| compound | space group | theory | result |
|---|---|---|---|
| EuF5LiMg | Amm2, #38 | r2SCAN+U, with Eu²⁺ and U = 5 eV | r2SCAN+U bandgap with 4f electrons treated as valence 3.78 eV |
| GdRu6SnC2 | Fm-3m | r2SCAN | shear modulus μ 138 GPa; Young's modulus (Y) 349 GPa |